DFT results

compound	space group	method	Drude plasma frequency [eV]	RMS Fermi velocity [×10⁵ m/s]	interconnect figure of merit ρλ [×10⁻¹⁶ Ω m²]	ω_p,min [eV]	maximum plasma frequency [eV]	ρ × λ (best axis) [×10⁻¹⁶ Ω m²]
orthorhombic Mg5 Sc6 Sn1	Cmmm, #65	r2SCAN meta-GGA	2.14	2.34	27.6	1.96	2.37	23.7
tetragonal B4 Dy1 Ru4	I41/acd, #142	r2SCAN meta-GGA	2.23	1.64	17.4	1.86	2.40	15.2